Calculated properties

gaseous MoCl2(PMe3)⁻, sextet, anion of: dichloro(trimethylphosphine)molybdenum
functional: ωB97M-V//ωB97X-D3(BJ)
remark: the doublet is spin-contaminated, so the true gap may differ much; a ground state's spin is unsure
electronic spin-splitting energy, E(S = 1/2) − E(S = 5/2): 0.41 eV

surface reaction CH2CHC(C)O* + O* ⟶ CHCHC(C)O* + OH* on the Mo(321) slab
functional: r²SCAN+rVV10//rev-vdW-DF2
remark: not checked against measurements
reaction energy at infinite separation of the adsorbed species: 0.23 eV

diamond cubic elemental silicon, Cu_Si, charge 0, spin 1/2, about Cs symmetry, nucleus: Si with 1 Cu at 2.28 Å and 3 Si at 2.32 to 2.37 Å, 3.8 Å from the atom with the most spin
functional: r²SCAN on HSE06 geometries
remark: not the lowest state that a search found; not HSE06's ground state; may be spin-contaminated; sensitive to the k-mesh; rough, as it's sensitive to the k-mesh; the isotropic part lacks core polarization
isotropic HFCC of ²⁹Si: -40.3 MHz
²⁹Si anisotropic hyperfine parameter b (with A∥ = a + 2b): -9.20 MHz

oxidative addition reaction Pt(CH3)2 + CH3CH2I → Pt(C2H5)(CH3)2I in the gas phase
functional: transition-state theory with Eckart tunneling on CCSD(T)//ωB97X-D3(BJ)
remark: the same calculation in ωB97M-V missed its lab check on rates; overstated, as the saddle lies below the reactants; may be far slower at low pressure; backside and radical paths weren't searched; its basis overbinds saddles with such heavy atoms, so the barrier is probably too low
base-10 logarithm of the limiting high-pressure rate constant k_∞ in cm³ molecule⁻¹ s⁻¹ at 100 °C: -11.0
base-10 logarithm of the limiting high-pressure rate constant k_∞ in cm³ molecule⁻¹ s⁻¹ at 200 °C: -11.9
base-10 logarithm of the limiting high-pressure rate constant k_∞ in cm³ molecule⁻¹ s⁻¹ at 300 °C: -12.5
base-10 logarithm of the limiting high-pressure rate constant k_∞ in cm³ molecule⁻¹ s⁻¹ at 400 °C: -12.8

the gas-phase dissociation WF4(NH2) → WF4 + NH2
functional: ωB97M-V//ωB97X-D3(BJ)
remark: not checked against measurements
0 K bond dissociation energy: 3.55 eV

Al (aluminium) in Fm-3m, in tension along [221], other stresses relaxed
functional: DFT-r2SCAN
tensile modulus at low strain: 121 GPa

unsupported 8-cation-layer ZrO2 (100) slab cleaved from the tetragonal P42/nmc phase, indexed on a 3.6 × 3.6 × 5.2 Å cell, with 3 × (O replaced by NH) on each face per 37 Å² cell
functional: r²SCAN+rVV10
remark: not checked against measurements; it may have no barrier to the lower form; sensitive to the arrangement of H; only metastable
mean cation q_Bader (cation layer 1 from the higher-E_vac face): 2.53 e
mean cation q_Bader (cation layer 2 from the higher-E_vac face): 2.60 e
mean cation q_Bader (cation layer 3 from the higher-E_vac face): 2.67 e
mean cation q_Bader (cation layer 4 from the higher-E_vac face): 2.69 e
mean cation q_Bader (cation layer 5 from the higher-E_vac face): 2.69 e
mean cation q_Bader (cation layer 6 from the higher-E_vac face): 2.67 e

amorphous oxide of Ga and Zn in the atomic ratio 5:1, Ga atom (bonded to 4 O; 3.77 Å from the defect) at interstitial H (charge +1; as a hydroxyl; nearest metals Zn at 2.4 Å, Ga at 2.6 Å, Ga at 2.6 Å, Zn at 2.8 Å and Zn at 2.8 Å)
functional: LAK on r²SCAN geometries
remark: such values missed their lab check; a learned potential made the glass
gallium-71 quadrupolar coupling C_Q: 26.0 MHz

O vacancy near the interface of a SiO2 layer on the polar faces of GaN, 4.4 Å into the amorphous SiO2 from interface 1, the Ga face, (0001), of GaN against SiO2, at a site bonded to 2 Si, Fermi level at the VBM of GaN, against O2 molecules
functional: DFT-r2SCAN
remark: one site in one model; a nearby site is lower; a lower state of another sort isn't counted; not checked against measurements
formation energy of the defect with charge q = +1: 5.03 eV

OH-covered wurtzite ZnO(0001) with 5.6 bridging OH groups per nm², reaction OH* + aniline → NHPh* + H2O (surface group's replacement), 1.08 nm² cell
functional: r²SCAN+rVV10
remark: not checked against measurements; the polar slab has an unscreened field; the product isn't quite the equation's
reaction energy after desorption of the gaseous product, relative to the separated reactants: 0.11 eV
pre-desorption reaction energy, from separated reactants to adsorbed products: -1.27 eV
desorption energy E_des (gaseous product): 1.38 eV

an In vacancy with added 3 H near the interface of amorphous HfO2 on amorphous In3GaZn2O8, 3.2 Å into the amorphous In3GaZn2O8 from interface 1
functional: DFT-HSE06
remark: one site in one model; shallow levels aren't counted
preferred charge state for a Fermi level at the valence band top of amorphous In3GaZn2O8: 2 e
stable charge state with the Fermi level at the conduction band minimum of a-In3GaZn2O8: 0.00 e

fcc copper, (Ru_Cu–V_Cu) defect complex, in the lowest form on its migration path
functional: DFT-PBEsol
remark: a rival form or path lies close; this method missed its lab check
relaxation volume: -1.1 Å3

COH on the (111) surface of rhodium precovered with 6.0 oxygen atoms per nm², 1.01 nm² cell
functional: rev-vdW-DF2
remark: this method missed its lab check on clean surfaces
formation energy referenced to gas-phase CH4, H2O and H2: 1.01 eV
adsorption energy difference from the bare surface (positive if weaker): 0.17 eV

polar o-Hf0.5Zr0.5O2 with 3.12% of the cations replaced by Ge, stress-free, one quasi-random Zr16Hf15GeO64 cell, uniform polarization reversal with the polar and spacer layers swapping roles
functional: HSE06 on r²SCAN+rVV10 geometries
remark: not checked against measurements; may be too low, as this method's own top may lie elsewhere; another path to the same state is lower
ferroelectric switching barrier: 32.1 meV per formula unit

AlN(10-10) surface with each top-layer Al capped by one NH2 and each top-layer N by one H, gain peak (mostly the N-H stretch of weakly hydrogen-bonded NH bonded to three Al) in the infrared difference spectrum (after less before, reacting groups only, field normal to the surface, 20 cm-1 line width) of the step N-H* + HfCl4 → N-HfCl3* + HCl, 0.9 nm² cell
functional: r²SCAN+rVV10
remark: not checked against measurements; noisy force constants; the product may have lower forms
IR intensity gain per cell, expressed as a single line of equal peak height: 32 km/mol

bare α-Al2O3 (0001) substrate, C atom (in C2H7OSi; bonded to 3 H and Si; one of 2 alike) of reacted SiMe3(OH) (split into C2H7OSi (on Al and O) and CH3 (on Al)), coverage 0.73 per nm²
functional: HSE06 ΔSCF on r²SCAN+rVV10 geometries
remark: not checked against measurements; other products may be lower
core-level C 1s binding-energy shift (relative to C bonded to 3 H and Si in gaseous SiMe3(OH)): -0.32 eV